First-principles data

Calculations on tetragonal zirconium(IV) oxide with r2SCAN+rVV10 yield a mass density of 6.09 g/cc and a cohesive energy (E_coh) of 7.67 eV per atom. Measurements on it find a density of 6.1 g/cm³ (tetragonal). Measurements on ZrO2 (phase not stated) find a cohesive energy of 7.6 eV per atom.
With r2SCAN, we obtain for TbPt2Al in Pnma a bulk modulus of 112 GPa.
With r2SCAN, we obtain for the (0001) face of Li₃AgZn in R3m (remark: on the second side of (0001), N next to Li, H to Li and Zn) a final-state energy for NH₃ dissociation onto adjacent sites (r2SCAN) of -1.74 eV.
Calculations on a neutral Al vacancy in BaInAlTe4 in P4/nbm (Al-rich) with r2SCAN+rVV10 yield a ΔEf of 3.64 eV.
Calculations on NaAg₂ in Fd-3m with r2SCAN yield a heat of formation of -0.07 eV per atom.
With derived from HSE06, and from the study of doping limits (r2SCAN+rVV10, against HSE06's band edges), we obtain for ordered Cd₀.₂Zn₀.₈Te in I-4 a doping-limit window width of 2.32 eV.
With r2SCAN, we obtain for YZr₃N₄ in C2/m a mass density of 6.91 g/cc, a signed distance to the hull of all other phases (positive above) of 19 meV per atom, a cohesive energy (E_coh) of 6.99 eV per atom and a N(EF) of 0.30 per eV per atom.
With r2SCAN+rVV10, we obtain for Ca₈N₅ in F-43m (remark: the magnetic order is undecided) a largest atomic magnetic moment of 0.15 Bohr magnetons, a saturation magnetization of 0.04 T and an absolute DOS spin polarization at EF of 56 %.
With r2SCAN, we obtain for Zr₃Ag₄ in I4/mmm a heat of formation of -0.10 eV per atom.
With r2SCAN+rVV10, we obtain for CuIn₁₅Sb₈P₈ in C2 a shear modulus G of 20 GPa and an elastic modulus of 54 GPa.
With RPBE, we obtain for the (11-21) surface of hexagonal Pd2Ge in P-62m a RPBE ΔE_ads(*H) of -0.28 eV.
With r2SCAN, we obtain for Vac_Al⁰ in ZrPdAl in Amm2 a change in net magnetic moment per vacancy of 0.37 Bohr magnetons.